DFT results

At the rVV10 level, a free-standing 2D crystal of monoclinic Zr2SSeTe2 in Pm (thickness of 4 layers) shows a cleavage energy of 0.42 J/m2.
According to PBEsol, the (001) surface of Ni8Ga2Sb in C2/m (5.5 Å film) has a vacuum work function of 4.70 eV.
According to r2SCAN, a neutral C vacancy in Y8C3NS4 in R-3m (32-atom cell) has an average outward displacement of the defect's nearest neighbors of 0.101 Å and a maximum atomic displacement in the host lattice of 0.108 Å.
According to HSE06, monoclinic Hf2TiSiGe in Cm has a heat of formation of -0.69 eV per atom.